First-principles data

2H-NbSe2
functional: r2SCAN+rVV10
theoretical density: 6.22 g/cm^3
signed distance to the hull of all other phases (positive above): -48 meV per atom
crystal binding energy relative to isolated atoms: 5.07 eV/atom
electronic DOS g(EF): 0.33 per eV per atom
measured: density = 6.3 g/cm³

Sn3Co2Fe (space group Cmmm)
functional: r²SCAN
theoretical density: 8.39 g/cm^3
signed distance to the hull of all other phases (positive above): 131 meV per atom
crystal binding energy relative to isolated atoms: 3.93 eV/atom
electronic DOS g(EF): 0.39 per eV per atom

Y15SrSi16 (space group Cmm2)
functional: r²SCAN
theoretical density: 4.41 g/cm^3
signed distance to the hull of all other phases (positive above): 20 meV per atom
crystal binding energy relative to isolated atoms: 5.19 eV/atom
electronic DOS g(EF): 0.49 per eV per atom

L12 Rh3V
functional: r²SCAN
theoretical density: 11.11 g/cm^3
signed distance to the hull of all other phases (positive above): 9 meV per atom
crystal binding energy relative to isolated atoms: 5.64 eV/atom
electronic DOS g(EF): 0.52 per eV per atom

ScAgAl5 (space group P4/mmm)
functional: r²SCAN
theoretical density: 3.83 g/cm^3
signed distance to the hull of all other phases (positive above): 89 meV per atom
crystal binding energy relative to isolated atoms: 3.75 eV/atom
electronic DOS g(EF): 0.31 per eV per atom

GdK3Br6 (space group C2)
functional: r2SCAN+rVV10
theoretical density: 3.24 g/cm^3
signed distance to the hull of all other phases (positive above): 60 meV per atom
crystal binding energy relative to isolated atoms: 3.61 eV/atom

Nb53Cu (space group Pm-3m), no spin
functional: r²SCAN
theoretical density: 8.56 g/cm^3
crystal binding energy relative to isolated atoms: 6.38 eV/atom
electronic DOS g(EF): 1.351 per eV per atom

In2Hg4MgTe8 (space group I-4m2)
functional: r2SCAN+rVV10
theoretical density: 6.65 g/cm^3
signed distance to the hull of all other phases (positive above): 4 meV per atom
crystal binding energy relative to isolated atoms: 2.38 eV/atom

Hf4BeSr23O32 (space group Cm)
functional: r2SCAN0
theoretical density: 5.27 g/cm^3
signed distance to the hull of all other phases (positive above): 56 meV per atom

Zr36C18O12N (space group C2/m), ISPIN = 1
functional: r²SCAN
theoretical density: 6.77 g/cm^3
crystal binding energy relative to isolated atoms: 7.39 eV/atom
electronic DOS g(EF): 0.299 per eV per atom

W2N (space group P63/mmc)
functional: r²SCAN
theoretical density: 17.44 g/cm^3
signed distance to the hull of all other phases (positive above): 72 meV per atom
crystal binding energy relative to isolated atoms: 7.16 eV/atom
electronic DOS g(EF): 0.53 per eV per atom
measured: W2N (cubic, Fm-3m): density = 17.8 g/cm³ (298 K)

beta-FeSi2
functional: r2SCAN+rVV10
theoretical density: 5.11 g/cm^3
signed distance to the hull of all other phases (positive above): -103 meV per atom
crystal binding energy relative to isolated atoms: 5.16 eV/atom
measured: density = 4.74 g/cm³